* methylated a-SiO2 (SiOCH model) with 2.8 Si-CH3 and 1.4 OH per nm², inhibitor layer of methanesulfonic acid (bound by MeSO3H + OH* → CH3SO3* + H2O), cell footprint 1.45 nm²: HSE06-D3(BJ)//r2SCAN+rVV10 (remark: r2SCAN+rVV10 missed its lab check on layers' densities and losses; another form might fill its gaps; one patch of a glass that a learned potential made; the slab may have a lower form) saturation coverage, until sites run out or further molecules gain over 0.5 eV less than the first 0.7 molecules per nm²
* rutile germanium(IV) oxide, Ti_Ge center, ground-state structure at each charge state q: DFT (r2SCAN) (remark: not checked against measurements) relaxation volume for q = -1, E_F at the VBM 6.3 Å3, ΔV_rel (q = -1, E_F = E_C) -1.9 Å3
* sulfur adsorption system on fcc aluminum (111) with one adsorbed atom per cell, surface cell area 111 Å²: DFT (r2SCAN) average Al-S bonding distance, added atoms to substrate atoms 2.34 Å
* amorphous indium zinc oxide with an atomic In:Zn ratio of 5:1, O atom (bonded to 3 In; 2.72 Å from the defect) at an O vacancy (charge +2; the missing O was bonded to 3 In and 1 Zn; nearest metals Zn at 2.5 Å, In at 2.6 Å, In at 2.7 Å, In at 2.7 Å and In at 3.0 Å): DFT (r2SCAN) (remark: such values missed their lab check; a learned potential made the glass) NQCC C_Q for ¹⁷O 4.24 MHz, electric field gradient asymmetry parameter 0.68
* single Cu adatom on W(110) with Mn in a quarter of its top layer: DFT (PBEsol) (remark: the same calculation in r2SCAN+rVV10 missed its lab check on metal adatoms; the added element's arrangement is assumed) energy change on adsorbing an isolated atom on the surface (negative if bound) -3.975 eV
* reaction of the silicon oxynitride model cluster Si(OSiH3)2(OH)-NHSiH3 with H3PO4 in water to break the Si–N bond, microsolvated by 3 extra waters, 1 mol/L etchant, associative route: LC-ωPBE-D3(BJ)/SMD//B3LYP-D4 (remark: this method missed its lab check; ωB97M-V's Si-N barriers are far below those from measured etch rates) Gibbs free energy barrier at 25 °C (largest rise from the reactants or any preceding minimum) 37.6 kJ mol⁻¹, per-bond log10 TST rate (rate in s⁻¹) for 1 M etchant at T = 25 °C 6.2
* gaseous SeF5⁺, singlet, cation of: selenium pentafluoride: ωB97X-D3(BJ) vibrational zero-point energy 0.400 eV, lowest harmonic vibrational frequency 143 1/cm, max. harmonic vib. freq. 872 1/cm
* product complex of the gas-phase reaction Hf(CH3CH(CH3)O)4 + SiH3OH → Hf(CH3CH(CH3)O)3(OSiH3) + CH3CH(CH3)OH, singlet; second reactant: a molecular model of a lone silanol, in its smallest model; surface modeled: silica: ωB97X-D3(BJ) d(H–O) for the bond formed by the reaction 0.97 Å, Mayer bond order of the new H–O bond made by the reaction 0.93
* amorphous InGaZnO4 (cooled at 3 K/ps), Ga atom (bonded to 4 O at 1.80 to 1.91 Å), defect-free, quenched sample 1: r2SCAN with semicore states (remark: such values missed their lab check; a learned potential made the glass) quadrupole interaction constant C_Q of the ⁷¹Ga nucleus 26.6 MHz
* HCO(a) → CO(a) + H(a) on the Ru(0001) facet: rev-vdW-DF2 (remark: this method missed its lab check; no saddle, as the path falls straight to the products) barrier along the proposed path, relative to the adsorbed reactant 0.03 eV
* gaseous RhOBr2⁺, triplet, cation of: dibromooxorhodium: ωB97X-D3(BJ) harmonic frequency 1 of 6 (lowest to highest) 69 1/cm, harmonic frequency 2 of 6 (lowest to highest) 74 1/cm, harmonic frequency 3 of 6 (lowest to highest) 204 1/cm, harmonic frequency 4 of 6 (lowest to highest) 298 1/cm, harmonic frequency 5 of 6 (lowest to highest) 382 1/cm, harmonic frequency 6 of 6 (lowest to highest) 1035 1/cm
* reaction Ti(CH3CH(CH3)O)3N* → Ti(CH3CH(CH3)O)3* + N* on N/Ti-terminated TiN(100): harmonic transition-state theory on RPBE//rev-vdW-DF2 (remark: the saddle has no imaginary mode on a rigid slab; a lower minimum than the products' lies just after the saddle) log10(k_rev/s⁻¹) at 300 °C, per site at unit coverages 9.9
* a-Al2O3 with a surface OH coverage of 7.2 per nm², MoOCl4 adsorbed, 1.11 nm² surface unit cell, gas-phase pressure of 10 Pa: transition-state theory on r2SCAN+rVV10 (remark: not checked against measurements; includes a surface proton's move; one patch of a glass that a learned potential made; the slab has a lower form) log10 of the equilibrium fractional coverage by the intact molecule at 250 °C, ignoring reactions -0.1
* Nb + Cs system (two neutral atoms in free space), lowest electronic state found, relative to the separated-atom limit: scalar-relativistic LDA (remark: not checked against measurements) two-body interaction energy at 0.35 Å separation 8563.1 eV, two-body interaction energy at 0.4 Å separation 5887.4 eV, two-body interaction energy at 0.45 Å separation 4235.1 eV, two-body interaction energy at 0.5 Å separation 3149.5 eV, two-body interaction energy at 0.6 Å separation 1807.2 eV, two-body interaction energy at 0.7 Å separation 1049.9 eV
* CoCl2 (10-14) surface, ligand transfer Cl* + HCOOH → HCOO* + HCl, which hands HCOO to a top Co atom (originally bonded to 5 Cl), simulation cell with a 1.49 nm² cross-section parallel to the surface: ωB97M-V//r2SCAN+rVV10 (remark: r2SCAN+rVV10 missed its lab check on barriers) intrinsic activation energy (relative to the adsorbed reactant) 1.02 eV, E_TS relative to the separated reactants 0.13 eV, E_TS − E_products(ads) 0.12 eV, E_a,overall (largest rise from any state to a later one, incl. desorption) 1.31 eV
* oxygen transfer from adsorbed MoOBr4 to the Si-terminated (10-11) surface of hexagonal MoSi2 to form adsorbed MoBr4: r2SCAN+rVV10//rev-vdW-DF2 (remark: the same calculation in rev-vdW-DF2 missed its lab check; only an estimate, as no saddle converged; further bonds break past the saddle) transition-state energy relative to the gas-phase reactant -3.47 eV
* wurtzite AlN with B on 16.7% of the cation sites, (0001) film at +2% biaxial strain, one quasi-random Al40B8N48 cell: r2SCAN+rVV10 (Z*_11 + Z*_22)/2 of Al, mean, with axis 3 along c 2.54 e, Z*_33(Al), mean, with axis 3 along c 2.75 e, (Z*_11 + Z*_22)/2 of B, mean, with axis 3 along c 2.37 e, Z*_33(B), mean, with axis 3 along c 2.28 e, (Z*_11 + Z*_22)/2 of N, mean, with axis 3 along c -2.51 e, Z*_33(N), mean, with axis 3 along c -2.68 e
* wurtzite AlN co-doped with Zn (4.17% of cation sites) and Ti (4.17% of cation sites), zero stress, one Al44Zn2Ti2N48 special quasirandom structure (SQS), single-domain: hybrid DFT (HSE06) (remark: not checked against measurements) elastic modulus C11 390 GPa, elastic modulus C12 142 GPa, elastic modulus C13 114 GPa, elastic modulus C33 358 GPa, elastic modulus C44 117 GPa
* surface dissociation step CH3CCHCCH3* + * → CH3CCHCCH2* + H* on Al/Ni-terminated NiAl(110): harmonic transition-state theory on r2SCAN+rVV10//rev-vdW-DF2 (remark: the same calculation in rev-vdW-DF2 missed its lab check on barriers) 200 °C forward rate constant, log10(k/s⁻¹) 8.7, 300 °C forward rate constant, log10(k/s⁻¹) 9.4, 400 °C forward rate constant, log10(k/s⁻¹) 9.8, log10(k_rev/s⁻¹) at 300 °C, per site at unit coverages 7.4
* Sr2TiO4 in the Ruddlesden-Popper structure, film orientation: (001), biaxial strain: -2%, space group: I4/mmm, axes: ideal Ruddlesden-Popper cell with a ≤ b: DFT (LDA) (remark: the same calculation in PBEsol on the r2SCAN+rVV10 structure missed its lab check) optical relative permittivity parallel to a 5.21, high-frequency dielectric constant along b 5.21, clamped-ion dielectric constant in the c direction 4.81
* isolated slab with 8 metal-atom layers built from bulk P21/c Hf0.5Zr0.5O2 in the (-101) orientation, alternating Hf and Zr planes, -3% biaxial strain, clean surfaces: one-shot HSE06 on r2SCAN+rVV10 orbitals and geometries (remark: not checked against measurements; the k-mesh can miss a band edge) E_vac − E_CBM(bulk) averaged over both faces 2.18 eV
* one Ir atom on free-standing graphene with a single C vacancy, at 2% biaxial tension, where it lands, in a periodic sheet of 71 atoms: r2SCAN+rVV10 work function on the side with the atom 4.18 eV
* 4H-carborundum, P_Si-F_C complex, 4H polytype, charge +1, spin 1/2, on the hexagonal site of Si and the quasi-cubic site of C, about C1 symmetry, nucleus: P with 3 C at 1.84 to 1.87 Å, part of the defect, 3.23 Å from the atom with the most spin: PBEsol on HSE06 geometries spin density integrated over the atom's Voronoi cell 0.098 electrons
* adsorbed SnCl4 on the hydroxylated (-111) surface of monoclinic ZrO2, with 4.5 bridging OH groups per nm², adsorbed as the whole molecule, 0.75 per square nanometre: r2SCAN+rVV10 (remark: a bond of the surface opens) shortest Cl-Zr bond length between adsorbate and surface 2.79 Å, shortest Sn-O bond length between adsorbate and surface 2.10 Å, closest H···Cl hydrogen-bonding contact, surface O-H as donor 2.08 Å, largest adsorption-induced change in Sn-Cl bond length 0.250 Å